Compound & Case & Method & Remark & Reacting Ta-N distance at the transition state [Å] & Reacting Ta-Cl distance at the transition state [Å] & Reacting Cl-W distance at the transition state [Å] \\
\hline
clean W(110) & reaction [C5H14NSi]* + TaCl5 → Cl* + [C5H14NSi]TaCl4* at a full inhibitor layer of (dimethylamino)trimethylsilane (bound by SiMe3(NMe2) → SiC5H14N* + ½ H2; 2.0 per nm²), 1.48 nm² supercell & r²SCAN+rVV10 & an unconfirmed saddle; its electronic state is in doubt & 3.02 & 2.71 & 2.74 \\